* SrPd$_2$Pt$_2$Ag (space group #44): PBEsol+U+SOC N(E) within ~0.2 eV of E$_F$ 0.583 states/eV per atom